Calculated properties

formula, space group, method, remark, mean atomic volume [Å³/atom]
Cu2LuLaO5, Cm, DFT-PBEsol, -, 12.7
CrNi7, P4/mmm, DFT (r2SCAN), doubtful, 10.8
CuHg2GaSe4, Fmm2, DFT (r2SCAN), -, 25.5
CdPb3S4, Pmm2, PET-OMat-S (machine-learned potential), -, 26.2